{"formula": "FePO4", "sg": "P-1", "case": "neutral O vacancy (site 1 of 4), 36-atom cell", "xc": "DFT (r2SCAN)", "mean outward relaxation of the nearest neighbours around the defect [Å]": -0.327, "maximum host-atom displacement [Å]": 0.390}